Simulation summary

Calculations on AgInI4 in P2/m with MACE-MPA-0+D3(BJ) (machine-learned potential) yield a volume of 34.0 Å³/atom.